First-principles data

According to DFT-PBEsol, Zr2Pd2InP (zirconium palladium indium phosphide) in I-42d (under biaxial strain of +2.25% in the (100) plane) has a median energy of the optical transitions of 2.332 eV, an energy relative to the unstrained cell of 10.88 meV/atom and a mean in-plane stress, positive in tension of 3.974 GPa.

At the DFT-PBEsol level, AgP3O8 in C2/m shows a median energy of the optical transitions of 11.05 eV.

According to SG4, HgBrI in Cmc2_1 (at 1 GPa) has a median energy of the optical transitions of 5.301 eV.

According to DFT (r2SCAN), PbAl2HfO6 in Amm2 has a median energy of the optical transitions of 8.584 eV.

According to MGGAC, MgC2 (magnesium dicarbide) in P4_2/mnm (under biaxial strain of +0.8% in the (001) plane) has a median energy of the optical transitions of 7.629 eV.

At the DFT (r2SCAN) level, CuAlTiSe4 (copper aluminum titanium selenide) in I-4 shows a median energy of the optical transitions of 3.224 eV.

At the DFT-PBEsol level, BeMg2SeTe2 in Imm2 (under biaxial strain of -1.2% in the (010) plane) shows a median energy of the optical transitions of 5.128 eV, an energy relative to the unstrained cell of 1.873 meV/atom and a mean in-plane stress, positive in tension of -0.908 GPa.

At the TASK level, Be2Zn2STe3 in Pmm2 shows a median energy of the optical transitions of 6.465 eV.

At the DFT (r2SCAN) level, orthorhombic caesium lead bromide in Pnma (-2.4% uniaxial deformation along [010]) shows a median energy of the optical transitions of 6.404 eV, an energy relative to the unstrained cell of 1.421 meV/atom and a uniaxial stress, positive in tension of -0.461 GPa.

At the r²SCAN+rVV10 level, Zr2Pt2S3Se5 in Pm shows a median energy of the optical transitions of 2.726 eV.

At the hybrid DFT (HSE06) level, YbI2 in Pnnm (+1.8% shear strain between [001] and [100]) shows a median energy of the optical transitions of 7.903 eV, an energy relative to the unstrained cell of 0.330 meV/atom and a shear stress of 0.140 GPa.

According to HSE06+BSE, K2AuLiTe2 (potassium gold lithium telluride) in C2/m has a median energy of the optical transitions of 4.349 eV.

At the Hartree-Fock level, KNaPo in P4/nmm shows a median energy of the optical transitions of 10.35 eV.

According to DFT (r2SCAN), Na5InF8 in R-3m (started as R-3m) has a median energy of the optical transitions of 14.21 eV.

At the DFT (r2SCAN) level, CdZnS2 in Amm2 shows a median energy of the optical transitions of 5.480 eV.

At the rev-vdW-DF2 level, Zr2HfS2Se4 in P3m1 shows a median energy of the optical transitions of 2.461 eV.

According to DFT-PBEsol, YCsO2 (yttrium cesium oxide) in P6_3/mmc has a median energy of the optical transitions of 8.472 eV.

At the SCAN0 level, InAl2As3 (indium aluminum arsenide) in Cm (Cm-type ordering) shows a median energy of the optical transitions of 5.772 eV.

At the r²SCAN+D3(BJ) level, Ag2BiSbS2Cl4 in Amm2 shows a median energy of the optical transitions of 5.032 eV.

At the DFT (r2SCAN) level, Ag3PO4 (trisilver phosphate) in P-43m shows a median energy of the optical transitions of 7.964 eV.

At the DFT-PBEsol level, BeZn3TeS3 in R3m shows a median energy of the optical transitions of 5.687 eV.

According to rev-vdW-DF2, skippenite (Bi2Se2Te) (+3.6% uniaxial deformation along [0001]) has a median energy of the optical transitions of 2.086 eV, an energy relative to the unstrained cell of 3.198 meV/atom and a uniaxial stress, positive in tension of 0.869 GPa.

At the r²SCAN+D3(BJ) level, C2H3AgClN in P2_1/m shows a median energy of the optical transitions of 8.762 eV.

At the DFT-PBEsol level, K2SnSeTe in P2_1/m shows a median energy of the optical transitions of 3.160 eV.

According to DFT (r2SCAN), CdGeZn2O4 in P2/m (keeping the CdSnZn2O4 lattice) has a median energy of the optical transitions of 5.128 eV.

At the DFT-PBEsol level, Ca5Bi2O2 (calcium bismuth oxide) in P4/mmm (under biaxial strain of +3.6% in the (001) plane) shows a median energy of the optical transitions of 3.401 eV, an energy relative to the unstrained cell of 22.06 meV/atom and a mean in-plane stress, positive in tension of 4.037 GPa.

According to DFT (r2SCAN), Na3ScF6 in Fm-3m has a median energy of the optical transitions of 11.97 eV.

At the DFT-PBEsol level, CaHfN2 (calcium hafnium nitride) in P4/nmm shows a median energy of the optical transitions of 5.422 eV.

At the DFT (r2SCAN) level, Na2TeF6 in P-31m (P-31m site ordering, fraction of unlike pairs = 67%) shows a median energy of the optical transitions of 8.894 eV and an energy relative to the P312 order of -27.59 meV/atom.

At the DFT (r2SCAN) level, TiZr3S6Se2 in R-3m shows a median energy of the optical transitions of 2.789 eV.

At the rev-vdW-DF2 level, SrPbZn2O2S2 in P3m1 (+1.2% uniaxial deformation along [11-20]) shows a median energy of the optical transitions of 5.422 eV, an energy relative to the unstrained cell of 0.630 meV/atom and a uniaxial stress, positive in tension of 0.926 GPa.

According to DFT-PBEsol, SrBiO3 (strontium bismuth oxide) in C2/m has a median energy of the optical transitions of 2.558 eV.